Simulation summary

| formula | space group | case | functional | remark | result |
|---|---|---|---|---|---|
| (110)-oriented Mg3Ir2Ag surface | P4/mmm | 11.2 Å film | PBEsol | doubtful | density of states within about 0.2 eV of the Fermi energy 0.475 states/eV per atom |
| ScSnTe | P4/nmm | - | PBEsol | - | density of states within about 0.2 eV of the Fermi energy 0.502 states/eV per atom; G_Hill 39.36 GPa; Young's modulus E in the Hill approximation 98.97 GPa; stiffness matrix element C11 126.1 GPa; stiffness matrix element C12 60.35 GPa; stiffness matrix element C13 31.21 GPa |
| (010)-oriented Mg2Rh3Si surface | Cmmm | 12.7 Å film | optB88-vdW | - | density of states within about 0.2 eV of the Fermi energy 0.373 states/eV per atom |
| CaLa2Zn | Immm | - | r2SCAN+SOC | - | density of states within about 0.2 eV of the Fermi energy 0.901 states/eV per atom; ⟨v_F⟩ 3.321 10⁵ m/s |
| Ni2GaP | - | (010) slab, about 8 Å thick (on the ordered crystal's own axes), with As for the outermost P | OFR2 | - | density of states within about 0.2 eV of the Fermi energy 0.511 states/eV per atom |
| (11-20)-oriented Mg2BiN surface | R-3m | 9.9 Å film | PBEsol | - | density of states within about 0.2 eV of the Fermi energy 0.372 states/eV per atom |
| (11-20)-oriented PtNi3 surface | R-3m | 5.2 Å film | BEEF-vdW | - | density of states within about 0.2 eV of the Fermi energy 1.760 states/eV per atom; spin polarisation in the vicinity of the Fermi level -82.01 %; maximum site-projected spin moment 0.807 μ_B |
| (100)-oriented Ti6CoCu surface | I4/mmm | 10.5 Å film | HSE06 | - | density of states within about 0.2 eV of the Fermi energy 0.681 states/eV per atom |
| NiCu5 | P-3m1 | (11-20) surface, 7.5 Å film | PBEsol | - | density of states within about 0.2 eV of the Fermi energy 0.507 states/eV per atom; spin polarisation in the vicinity of the Fermi level -20.12 %; maximum site-projected spin moment 0.433 μ_B |
| Ca5Ag4Zn | P4/mmm | (101) surface, 14.3 Å film | r2SCAN+rVV10 | - | density of states within about 0.2 eV of the Fermi energy 0.649 states/eV per atom |
| (010)-oriented Zr2CoNi surface | P21/m | 4.0 Å film | TASK | - | density of states within about 0.2 eV of the Fermi energy 0.904 states/eV per atom |
| Pt2Pd2Sn | - | (100) slab, about 9 Å thick ({100} on the underlying tetragonal axes) | vdW-DF-C09 | - | density of states within about 0.2 eV of the Fermi energy 0.705 states/eV per atom |
| Pt3Au | P4/mmm | - | vdW-DF3-opt1 | - | density of states within about 0.2 eV of the Fermi energy 1.434 states/eV per atom; ⟨v_F⟩ 3.250 10⁵ m/s |
| ZrNi2In5 | I4/mmm | - | HSE06 | - | density of states within about 0.2 eV of the Fermi energy 0.291 states/eV per atom |
| (110)-oriented YRhGe surface | Pnma | 5.4 Å film | HISS | - | density of states within about 0.2 eV of the Fermi energy 0.410 states/eV per atom |
| (010)-oriented ZrCoSi surface | Pnma | 5.7 Å film | r2SCAN | - | density of states within about 0.2 eV of the Fermi energy 0.677 states/eV per atom |
| (010)-oriented FeCo5Al6 surface | Cmmm | 12.0 Å film | r2SCAN | - | density of states within about 0.2 eV of the Fermi energy 0.475 states/eV per atom |
| Sc3Ir2Ga4 | - | (001) slab, about 14 Å thick (on the ordered crystal's own axes), with Al for the outermost Ga | r2SCAN | - | density of states within about 0.2 eV of the Fermi energy 0.509 states/eV per atom |
| (101)-oriented V5WRu4 surface | P4/mmm | 11.7 Å film | r2SCAN+SOC | - | density of states within about 0.2 eV of the Fermi energy 0.946 states/eV per atom |
| SrRu2GeAs | I4mm | (100) surface, 6.3 Å film | PBEsol | - | density of states within about 0.2 eV of the Fermi energy 0.910 states/eV per atom |
| (001)-oriented ScNbGe surface | I4/mmm | 22.2 Å film | WC | - | density of states within about 0.2 eV of the Fermi energy 0.944 states/eV per atom |
| (110)-oriented BaZn surface | Pm-3m | 22.6 Å film | r2SCAN | - | density of states within about 0.2 eV of the Fermi energy 0.864 states/eV per atom |
| TiPt5 | - | (100) slab, about 10 Å thick, with Cu for the outermost Pt | HISS | - | density of states within about 0.2 eV of the Fermi energy 0.386 states/eV per atom |
| Hf3RuPd2 | - | (110) slab, about 9 Å thick, with Cu for the outermost Pd | HSE06 | - | density of states within about 0.2 eV of the Fermi energy 0.611 states/eV per atom |